Calculations on a two-dimensional (2D) nanosheet of ordered GaS$_{0.5}$Se$_{0.5}$ with PBE yield a calculated band gap of 2.01 eV.
Calculations on Cu2AgTeS3Cl in Cm with AM05 yield a cell volume per atom of 21.2 Å^3/atom.
With r2SCAN, we obtain for ordered Ta$_{0.2}$Nb$_{0.8}$Ru(100) in C2/m (6.6 Å slab) an average nearest-neighbor distance of 2.586 Å, a separation of the film's two opposite outermost atomic planes of 5.069 Å and a minimum interatomic distance of 2.518 Å.
Calculations on Sb$_2$S$_3$ (antimony sulfide) in Pnma with HSE06 yield a calculated band gap of 1.72 eV. Experiment gives it a band gap of 1.7 eV (orthorhombic, 300 K).